Computed values

HSE06 on r2SCAN geometries gives an O atom (neighbours Zn at 1.94 Å (which has 4 O), Zn at 2.06 Å (4 O), Zn at 2.07 Å (4 O), In at 2.19 Å (5 O); 1.76 Å from the defect) at an O vacancy holding one H (charge +1; as H on metal; the missing O was bonded to 2 In and 2 Zn; nearest metals Zn at 1.9 Å, In at 2.0 Å, Zn at 2.3 Å, In at 2.4 Å and Zn at 3.3 Å) in amorphous indium-zinc oxide (1:2 In:Zn) (remark: such values missed their lab check; a learned potential made the glass; the sign means little, as η is near 1) a ¹⁷O QCC (C_Q) of 2.41 MHz and an EFG asymmetry parameter η of 0.87.
DFT (r2SCAN) predicts that an O atom (neighbours Ga at 1.83 Å (which has 4 O), Ga at 1.83 Å (2 O), Zn at 2.00 Å (4 O); 2.89 Å from the defect) at an O vacancy holding one H (charge 0; as H on metal; the missing O was bonded to 1 Ga and 2 Zn; nearest metals Zn at 1.6 Å, Zn at 1.8 Å, Ga at 2.2 Å, Zn at 3.3 Å and Ga at 3.3 Å) in low-density a-InGaZnO4 (ρ = 5.53 g/cm³) (remark: not checked against measurements; a learned potential made the glass; this form is never the stable one in HSE06) has a ¹⁷O Fermi contact term of -43.0 MHz, a smallest-magnitude principal value of the ¹⁷O hyperfine tensor of -28.3 MHz, an intermediate-magnitude principal value of the ¹⁷O hyperfine tensor of -28.5 MHz and a largest-magnitude principal component of the oxygen-17 hyperfine interaction of -72.1 MHz.